Computed values

Au₄Nb(101) (I4/mmm, No. 139) (8.6 Å film) was studied in r2SCAN+SOC, where its computed E_gap equals 0.00 eV. Within LDA, LaMgPdSi₂(100) (I4̄m2, No. 119) (12.5 Å film) (remark: doubtful: it includes the strain energy of another functional's geometry) is found to have a surface energy per unit area of 1.57 J/m².